DFT results

formula & symmetry & functional & real part ε$_{1}$ of the complex permittivity for 633 nm light & imaginary part of the dielectric constant at a wavelength of 633 nm \\
\hline
LiCu$_{3}$MnS$_{4}$ & P$\bar{4}$3m & r2SCAN & 4.1 & 1.9 \\
AgZn$_{8}$ & C2/m & r2SCAN & -18 & 40 \\
Zn$_{12}$Sn & I4/mmm & r2SCAN & -43 & 27 \\
VPd$_{5}$Pt$_{6}$ & Cmmm & r2SCAN & -25 & 29 \\
CoGa$_{4}$Al & I4/mcm & r2SCAN & 12 & 44 \\
V$_{2}$WIr$_{3}$ & P4/mmm & r2SCAN & 14 & 29 \\
vanadium aluminium carbide & R$\bar{3}$m & r2SCAN & 4.6 & 18 \\
dinickel nitride & P4/mmm & r2SCAN & 1.8 & 15 \\
Lu$_{3}$Pt$_{4}$ & R$\bar{3}$ & r2SCAN & -2.2 & 18 \\
Ba$_{2}$Ag$_{5}$Zn$_{5}$ & Amm2 & r2SCAN & -13 & 14 \\
Y$_{4}$GaAlO & Cmcm & r2SCAN & -2.1 & 16 \\
cubic perovskite strontium ferrate(IV) & Pm$\bar{3}$m & r2SCAN+U & 4.1 & 4.2 \\
Mg$_{2}$Pd$_{2}$CuZn$_{5}$ & P4/mbm & r2SCAN & -22 & 13 \\
ordered Hf$_{0.25}$Zr$_{0.75}$Al$_{2}$ & R3m & r2SCAN & 3.2 & 30 \\
SrCu$_{2}$Ga$_{3}$ & Cmcm & r2SCAN & 1.2 & 30 \\
Ca2IrPdP2 & Pmc21 & r2SCAN & 4.3 & 12 \\
Zr$_{2}$Pd$_{2}$CuAuIn$_{2}$ & P$\bar{4}$m2 & r2SCAN & -0.10 & 12 \\
Y$_{2}$PdAg & Fm$\bar{3}$m & r2SCAN & -3.2 & 7.5 \\
Sc$_{4}$Bi$_{2}$SbSe & P2/m & r2SCAN+rVV10 & 7.9 & 13 \\
MgPt$_{6}$Sb & Fm$\bar{3}$m & r2SCAN & 12 & 27 \\
NbRuRhAu & Pmmm & r2SCAN & 1.1 & 44 \\
TaPt4Be3 & P4/mmm & r2SCAN & -2.0 & 23 \\
ordered ZrGa$_{0.5}$Al$_{2.5}$ & Pbam & r2SCAN & -0.48 & 12 \\
CeRhAsN & P4/nmm & r2SCAN & 8.1 & 18 \\
ScZrCoZn & F$\bar{4}$3m & r2SCAN & -1.4 & 19 \\
elemental bismuth & Cmcm & r2SCAN+rVV10 & -18 & 12 \\
AgAuTeSe3 & P21/m & r2SCAN+rVV10 & 9.4 & 15 \\
Sr$_{2}$Ag$_{4}$Zn$_{3}$Al & P$\bar{4}$m2 & r2SCAN & -18 & 11 \\
Ba$_{2}$ZnIn$_{3}$Sn$_{4}$ & P$\bar{4}$m2 & r2SCAN & 2.6 & 28 \\
CaAg$_{4}$In & F$\bar{4}$3m & r2SCAN & -18 & 25 \\
Sc$_{3}$MgS & Pm$\bar{3}$m & r2SCAN & 1.7 & 18 \\
Ta2FeAl3 & P63/mmc & r2SCAN & 5.4 & 22 \\